Within SevenNet-l3i5 (machine-learned potential), Al2VTi5C4 (P3m1) is found to have an isotropic shear modulus μ (Hill approximation) of 82.56 GPa, an isotropic Young's modulus in the Voigt–Reuss–Hill (VRH) scheme of 209.0 GPa, an elastic modulus C11 of 303.7 GPa, an elastic modulus C12 of 109.5 GPa, an elastic modulus C13 of 82.48 GPa and an elastic modulus C33 of 211.8 GPa.
In2AuNi2 (P3m1) was studied in PBEsol, where its ρλ figure of merit for basal-plane transport equals 8.461 10⁻¹⁶ Ω m², its ρ × λ parallel to the c axis equals 17.08 10⁻¹⁶ Ω m², its Poisson's ratio (Voigt–Reuss–Hill average) equals 0.347, its polycrystalline longitudinal elastic wave velocity vl equals 4.134 km/s, its transverse wave speed cT in a polycrystalline solid equals 2.001 km/s and its Debye temperature ΘD from the average sound velocity equals 262.5 K.
Ca2SrBaP2O (I4mm) (+1% [001] uniaxial strain) was studied in r²SCAN, where its E_strained − E_unstrained equals 0.626 meV atom⁻¹ and its tension-positive uniaxial stress equals 0.796 GPa.
Within r²SCAN+rVV10, BiCu2Ag2Sb (P-4m2) is found to have a mean density of states in a window of roughly ±0.4 eV centred on EF of 0.357 states/eV per atom.
Within r²SCAN, Mo5W3 (Cmmm) is found to have a ρ(300 K) of 6.3 μΩ-cm.
BiOsSb (Pmn2_1) was studied in r²SCAN, where its computed Eg equals 0.38 eV.
V2CaO6 (C2/m) was studied in HSE06, where its computed Eg equals 4.55 eV.
GaMg3La4 (R-3m) was studied in vdW-DF2, where its mean density of states in a window of roughly ±0.2 eV centred on EF equals 1.114 states/eV per atom.
Al2Sr3As4 (C2/c) (biaxially strained by +1.5% in the (100) plane) was studied in r²SCAN, where its computed Eg equals 1.60 eV.
Within PET-OMAD-S (machine-learned potential), YLa2K3Te6 (C2/m) is found to have a transverse wave speed cT in a polycrystalline solid of 1.632 km/s and a Debye temperature ΘD from the average sound velocity of 163.2 K.
Within HSE06, MgGe2S2Se (Immm) is found to have a computed Eg of 1.06 eV.
Within LDA (VWN), Pt2CuIn (Pmmm) is found to have a mean density of states in a window of roughly ±0.2 eV centred on EF of 0.260 states/eV per atom and an average Fermi velocity of 8.897 10⁵ m/s.
Within QSGW, HfBaAs2O8 (C2/m) is found to have a computed direct band gap of 8.048 eV.
Within HSE06, ordered Ga0.2Al0.8N (I4/m) is found to have an average volume per atom of 8.4 Å3/atom.
pyrochlore La2Hf2O7 (Fd-3m) was studied in SevenNet-l3i5 (machine-learned potential), where its average volume per atom equals 14.3 Å3/atom.
AgFeO4 (I-4) (same cell size and shape as RuAgO4) was studied in PBEsol, where its lowest zone-center optical phonon frequency (negative if imaginary) equals 74.54 cm⁻¹.
MoC (Cmcm) (same cell size and shape as MoB) was studied in r²SCAN+SOC, where its mean density of states in a window of roughly ±0.2 eV centred on EF equals 0.449 states/eV per atom and its average Fermi velocity equals 5.584 10⁵ m/s.
Within HSE06, ZrScRh10 (C2/m) (-1.5% uniaxial strain along [100]) is found to have a computed Eg of 0.00 eV.
Experiment gives Zn0.6Mg0.4O (alloy, wurtzite, P63mc) an optical gap of 4.35 eV (film, 298 K, approximate, excitonic absorption edge, barrier layers, optical transmittance). Within RS-DDH, Mg2Zn3O5 (Imm2) is found to have a computed Eg of 4.09 eV.
Au5Sr (F-43m) was studied in mBEEF, where its computed Eg equals 0.00 eV.
Within MACE-MPA-0 (machine-learned potential), Cd3In3P3Se2S (Cm) is found to have an average volume per atom of 27.4 Å3/atom.
Within PBEsol, SnZnAgNaS4 (I-4) (remark: without LO-TO splitting) is found to have a top zone-centre optical mode of 336 cm⁻¹.
ordered Ba0.25Sr0.75S (P4/mmm) was studied in HSE06, where its computed direct band gap equals 3.199 eV.
Within PET-MAD-S 1.6+D3(BJ) (machine-learned potential), InAlGa2TeSe3 (Cm) (+1.6% biaxial strain in the (100) plane, other dimensions held) is found to have a lowest zone-center optical phonon frequency (negative if imaginary) of 48.78 cm⁻¹.
Within PBEsol, Al2Ru (Fddd) (at p = 8 GPa) is found to have a longest Ru–X distance (X = first-shell neighbor) of 2.678 angstrom and a relative volume variation of -3.997 %.
NiCaSi2 (C2/m) was studied in r²SCAN, where its average volume per atom equals 17.4 Å3/atom.
Sc2Cu2Zn (Immm) was studied in HSE06 (remark: doubtful: it includes the strain energy of another functional's geometry), where its formation energy per atom equals -0.27 eV atom⁻¹.
ordered FeSi0.5Ge0.5 (P4/mmm) was studied in PBEsol, where its mean density of states in a window of roughly ±0.4 eV centred on EF equals 0.578 states/eV per atom, its highest Gamma-point phonon wavenumber of the calculated cell equals 350.6 cm⁻¹ and its mixing energy relative to FeSi and FeGe in the Pm-3m structure equals 38.01 meV atom⁻¹.
Within SevenNet-l3i5 (machine-learned potential), Zn4NiY (R3m) is found to have an average volume per atom of 16.3 Å3/atom.
Within rVV10, CrF4 (P2_1/c) is found to have a net magnetization of 0.40 μB/atom.
Within HSE12s, Rh2TiY (P4/mmm) is found to have a mean density of states in a window of roughly ±0.2 eV centred on EF of 0.524 states/eV per atom and an average Fermi velocity of 4.245 10⁵ m/s.
Ga2LiGe (P4/mmm) was studied in PET-OMat-S (machine-learned potential), where its incompressibility equals 65 GPa.